First-principles data

crystal  space group  system  measured  functional  remark  result
ZrLiCsF6  P312  (0001) in-plane biaxial strain of -1.5%  -  r2SCAN  -  hole conductivity effective mass (directional harmonic mean) 2.256 m₀; strain-induced change in total energy 1.853 meV atom⁻¹; average of the two in-plane principal stresses (tension taken as positive) -0.789 GPa
Sc2S2Te  I4/mmm  -  -  r²SCAN-L  -  hole conductivity effective mass (directional harmonic mean) 0.447 m₀
BaCu2GeS4  I222  -  -  PBEsol  -  hole conductivity effective mass (directional harmonic mean) 0.494 m₀
C8H12P4  P-1  -  -  r²SCAN+D3(BJ)  doubtful  hole conductivity effective mass (directional harmonic mean) 1.283 m₀
C9H5N  P-1  (001) in-plane biaxial strain of -0.75%  -  rVV10  -  hole conductivity effective mass (directional harmonic mean) 3.353 m₀; strain-induced change in total energy 0.077 meV atom⁻¹; average of the two in-plane principal stresses (tension taken as positive) -0.163 GPa
C16H12N8Te2  P-1  -  -  SOGGA  doubtful  hole conductivity effective mass (directional harmonic mean) 4.486 m₀
C2H4P4  Cc  at 3 gigapascals  -  r²SCAN+D3(BJ)  -  hole conductivity effective mass (directional harmonic mean) 1.108 m₀
TlKMg2Cs2Te4  Cm  -  -  PBEsol  -  hole conductivity effective mass (directional harmonic mean) 0.675 m₀
VSeSN3Cl2  P-1  -  -  rev-vdW-DF2  -  hole conductivity effective mass (directional harmonic mean) 2.243 m₀
barium molybdate(VI)  I4_1/amd  -  -  r2SCAN  doubtful  hole conductivity effective mass (directional harmonic mean) 2.715 m₀
Zn2CdTe3  Cmc21  -  -  r2SCAN  -  hole conductivity effective mass (directional harmonic mean) 0.268 m₀
strontium fluorotitanate  R-3m  -  -  PBEsol  doubtful  hole conductivity effective mass (directional harmonic mean) 2.826 m₀
Al6S2OSe6  Imm2  -  -  LDA  -  hole conductivity effective mass (directional harmonic mean) 1.886 m₀
Zn4Hg2Cd2SeS7  Pm  sheared by +4.5% between the [010] and [001] axes  -  PBEsol  -  hole conductivity effective mass (directional harmonic mean) 0.250 m₀; strain-induced change in total energy 2.437 meV atom⁻¹; shear stress τ 0.768 GPa
Te2SeSO8  Cm  [100] axis strained by -2.4%, remaining dimensions unchanged  -  r2SCAN  -  hole conductivity effective mass (directional harmonic mean) 3.351 m₀; strain-induced change in total energy 3.082 meV atom⁻¹; axial stress under uniaxial loading (tensile positive) -2.346 GPa
TiZrMg2O6  P4/mmm  -  -  PBEsol+U  doubtful  hole conductivity effective mass (directional harmonic mean) 1.629 m₀
Ba2Sr2Se3Te  Pmmm  -  -  r2SCAN  -  hole conductivity effective mass (directional harmonic mean) 0.477 m₀
N  C2/c  at 2 GPa  -  rev-vdW-DF2  doubtful  hole conductivity effective mass (directional harmonic mean) 3.691 m₀
C14H12O8S4  P-1  (001) in-plane biaxial strain of -1%  -  r²SCAN+D3(BJ)  -  hole conductivity effective mass (directional harmonic mean) 2.095 m₀
Ba3MgTa2O9  P-3m1  at 3 GPa  -  PBEsol  doubtful  hole conductivity effective mass (directional harmonic mean) 1.242 m₀
MnCaBaO4  I4mm  uniaxial [001] strain of +0.5%  -  r2SCAN  doubtful  hole conductivity effective mass (directional harmonic mean) 1.358 m₀
Ge2S3  Pnma  -  -  r²SCAN+rVV10  -  hole conductivity effective mass (directional harmonic mean) 0.607 m₀
C20H8O2  P2_1/c  -  -  r²SCAN+D3(BJ)  doubtful  hole conductivity effective mass (directional harmonic mean) 2.701 m₀
TaYN2O  P4mm  -  -  HSE06  doubtful  hole conductivity effective mass (directional harmonic mean) 0.625 m₀
hexagonal dilithium peroxide  P6_3/mmc  -  -  PBEsol  -  hole conductivity effective mass (directional harmonic mean) 2.781 m₀; median photon energy of the optical transitions 9.274 eV
Li2MgSnS4  I-4  -  -  TASK  -  hole conductivity effective mass (directional harmonic mean) 0.964 m₀
rhombohedral KNbO3  R3m  +0.75% shear strain between [11-20] and [1-100]  -  PBEsol  doubtful  hole conductivity effective mass (directional harmonic mean) 1.584 m₀
C2N2O6S2  C2/c  at 3 gigapascals  -  LDA  doubtful  hole conductivity effective mass (directional harmonic mean) 5.651 m₀
BiSn2LaO6  R-3  in the unit cell of LaSn2TaO6  -  PBEsol  -  hole conductivity effective mass (directional harmonic mean) 1.277 m₀
SnPbSe2  P-1  -  -  LDA  -  hole conductivity effective mass (directional harmonic mean) 0.173 m₀
diarsenic trioxide  P-42_1c  -  As2O3 (amorphous): shear modulus 4.5 GPa, Young's modulus 11.9 GPa  PBEsol  -  hole conductivity effective mass (directional harmonic mean) 2.195 m₀; Voigt–Reuss–Hill shear modulus 12.71 GPa; Hill-averaged Young's modulus 29.00 GPa; single-crystal elastic constant C11 16.99 GPa; single-crystal elastic constant C12 3.22 GPa
CuSrSF  P4/nmm  -  -  HSEsol  doubtful  hole conductivity effective mass (directional harmonic mean) 0.848 m₀